DFT results

1. AlInP2 [#115]: PBEsol on HSE06 bands+SOC 300 K ab-plane hole mobility μ_h 185.9 cm²/Vs, mobility of holes in the c direction at 300 K 178.4 cm²/Vs, mean mobility of holes parallel to the strained plane at 300 K 182.2 cm²/Vs, hole mobility perpendicular to the strained plane at 300 K 185.9 cm²/Vs
2. AlGaN2 [#160]: PBEsol on HSE06 bands+SOC 300 K ab-plane hole mobility μ_h 83.69 cm²/Vs, mobility of holes in the c direction at 300 K 16.04 cm²/Vs, mean mobility of holes parallel to the strained plane at 300 K 83.69 cm²/Vs, hole mobility perpendicular to the strained plane at 300 K 16.04 cm²/Vs [measured: Al0.5Ga0.5N (alloy, wurtzite, P63mc): hole mobility 2.7 cm²/(V s) (film, 2.2e+17 carriers per cm³, p-type, Mg-doped, on AlN/sapphire template)]
3. ZnGeN2 [R-3m]: PBEsol on HSE06 bands+SOC (remark: doubtful) 300 K ab-plane hole mobility μ_h 51.80 cm²/Vs, mobility of holes in the c direction at 300 K 92.25 cm²/Vs, mean mobility of holes parallel to the strained plane at 300 K 51.80 cm²/Vs, hole mobility perpendicular to the strained plane at 300 K 92.25 cm²/Vs
4. AlInN2 [#160]: PBEsol on HSE06 bands+SOC 300 K ab-plane hole mobility μ_h 67.16 cm²/Vs, mobility of holes in the c direction at 300 K 13.45 cm²/Vs, mean mobility of holes parallel to the strained plane at 300 K 67.16 cm²/Vs, hole mobility perpendicular to the strained plane at 300 K 13.45 cm²/Vs
5. GaBNP [#156]: PBEsol on HSE06 bands+SOC 300 K ab-plane hole mobility μ_h 269.0 cm²/Vs, mobility of holes in the c direction at 300 K 79.01 cm²/Vs, mean mobility of holes parallel to the strained plane at 300 K 269.0 cm²/Vs, hole mobility perpendicular to the strained plane at 300 K 79.01 cm²/Vs
6. AlN: PBEsol on HSE06 bands+SOC 300 K ab-plane hole mobility μ_h 26.53 cm²/Vs, mobility of holes in the c direction at 300 K 153.3 cm²/Vs, mean mobility of holes parallel to the strained plane at 300 K 26.53 cm²/Vs, hole mobility perpendicular to the strained plane at 300 K 153.3 cm²/Vs [measured: hole mobility 14 cm²/(V s) (wurtzite, 300 K, intrinsic), hole mobility 14 cm²/(V s) (wurtzite, highest value)]
7. ScLiS2 [#166]: PBEsol on HSE06 bands+SOC 300 K ab-plane hole mobility μ_h 46.11 cm²/Vs, mobility of holes in the c direction at 300 K 17.59 cm²/Vs, μ_h along the stress axis at 300 K 46.11 cm²/Vs, 300 K mobility of holes averaged over directions perpendicular to the stress 31.85 cm²/Vs
8. AlGa2BN4 [#111]: PBEsol on HSE06 bands+SOC 300 K ab-plane hole mobility μ_h 76.05 cm²/Vs, mobility of holes in the c direction at 300 K 70.18 cm²/Vs, mean mobility of holes parallel to the strained plane at 300 K 76.05 cm²/Vs, hole mobility perpendicular to the strained plane at 300 K 70.18 cm²/Vs
9. GeSiC2 [#187]: PBEsol on HSE06 bands+SOC 300 K ab-plane hole mobility μ_h 67.25 cm²/Vs, mobility of holes in the c direction at 300 K 16.79 cm²/Vs, μ_h along the stress axis at 300 K 67.25 cm²/Vs, 300 K mobility of holes averaged over directions perpendicular to the stress 42.02 cm²/Vs
10. AlBNP [#156]: PBEsol on HSE06 bands+SOC 300 K ab-plane hole mobility μ_h 254.1 cm²/Vs, mobility of holes in the c direction at 300 K 46.95 cm²/Vs, μ_h along the stress axis at 300 K 254.1 cm²/Vs, 300 K mobility of holes averaged over directions perpendicular to the stress 150.5 cm²/Vs
11. ZnSiN2 [R3m]: PBEsol on HSE06 bands+SOC 300 K ab-plane hole mobility μ_h 69.33 cm²/Vs, mean mobility of holes parallel to the strained plane at 300 K 69.33 cm²/Vs
12. GaInN2 [#115]: PBEsol on HSE06 bands+SOC 300 K ab-plane hole mobility μ_h 128.3 cm²/Vs, mobility of holes in the c direction at 300 K 105.7 cm²/Vs, μ_h along the stress axis at 300 K 105.7 cm²/Vs, 300 K mobility of holes averaged over directions perpendicular to the stress 128.3 cm²/Vs
13. CdBeSSe [#156]: PBEsol on HSE06 bands+SOC 300 K ab-plane hole mobility μ_h 80.08 cm²/Vs, mobility of holes in the c direction at 300 K 29.59 cm²/Vs, mean mobility of holes parallel to the strained plane at 300 K 80.08 cm²/Vs, hole mobility perpendicular to the strained plane at 300 K 29.59 cm²/Vs
14. ZnMgSSe [#156]: PBEsol on HSE06 bands+SOC 300 K ab-plane hole mobility μ_h 30.74 cm²/Vs, mobility of holes in the c direction at 300 K 5.750 cm²/Vs, mean mobility of holes parallel to the strained plane at 300 K 30.74 cm²/Vs, hole mobility perpendicular to the strained plane at 300 K 5.750 cm²/Vs